Computed values

hydrogenated amorphous silicon carbide (SiC:H) with 42% H (modelled as Si40C44H60), reaction Si-H + CH3OH → Si-OCH3 + H2 of one molecule with one Si-H bond, at one 1.48 Å bond picked as typical, with the attacked Si bonded to 1 H and 3 C, and the leaving H to 1 Si by r²SCAN+rVV10 (remark: the glass is a bond-switching model) → zero-point energy correction to the pre-reaction complex energy (relative to the free gas and the empty glass) 0.07 eV, ZPE correction to the barrier measured from the separated reactants (free gas and empty glass) -0.07 eV, ZPE correction to the reaction energy (relative to the free gas and the empty glass, by-product removed to the gas phase) -0.15 eV